| compound | system | method | remark | NQCC C_Q for ¹⁷O [MHz] |
|---|---|---|---|---|
| a-InGaZnO4 (cooling rate 270 K/ps) | O atom (bonded to 2 In and 2 Zn; 2.85 Å from the defect) at interstitial H (charge +1; as a hydroxyl; nearest metals Zn at 2.3 Å, In at 2.6 Å, Ga at 2.6 Å, Zn at 2.7 Å and In at 3.0 Å) | LAK on r2SCAN geometries | such values missed their lab check; a learned potential made the glass | 2.24 |